- diffusive transport of tin along the Ir(111)/TiN(111) coincidence interface (TiN terminated by Ti), 16:13 heterointerface supercell, azimuthal angle 13.9°, misfit strain of 0.8% and 0.8% accommodated in TiN: PBEsol (remark: the same calculation in r2SCAN missed its lab check; an idealized interface; metastable, as the host can rebuild around the defect) diffusion activation energy along [-101], including any defect formation 3.77 eV, diffusion activation energy along [1-21], including any defect formation 3.77 eV, activation energy in the easiest direction minus the bulk value -0.44 eV, lowest grain-boundary diffusion activation energy relative to bulk, including the segregation energy -0.82 eV
- Ti diffusion along the coincidence interface of Ru(0001) with Ti-terminated TiN(111), 16:13 heterointerface supercell, azimuthal angle 13.9°, misfit strain of 0.3% and 0.3% accommodated in TiN: PBEsol (remark: the same calculation in r2SCAN missed its lab check; an idealized interface) diffusion activation energy along [2-1-10], including any defect formation 4.32 eV, diffusion activation energy along [01-10], including any defect formation 4.32 eV, activation energy in the easiest direction minus the bulk value -1.00 eV, lowest grain-boundary diffusion activation energy relative to bulk, including the segregation energy -1.20 eV
- F diffusion along the Σ7 (321)[-111] symmetric tilt grain boundary in fcc Ir: RPBE (remark: the same calculation in r2SCAN missed its lab check) diffusion activation energy along [-111], including any defect formation 1.80 eV, diffusion activation energy along [1-45], including any defect formation 2.13 eV, activation energy in the easiest direction minus the bulk value -1.01 eV, lowest grain-boundary diffusion activation energy relative to bulk, including the segregation energy -2.54 eV
- Zr diffusion along the Σ3 (112)[1-10] symmetric tilt grain boundary in fcc Cu: RPBE (remark: the same calculation in r2SCAN missed its lab check) diffusion activation energy along [1-10], including any defect formation 0.97 eV, diffusion activation energy along [11-1], including any defect formation 1.49 eV, activation energy in the easiest direction minus the bulk value -0.41 eV, lowest grain-boundary diffusion activation energy relative to bulk, including the segregation energy -0.98 eV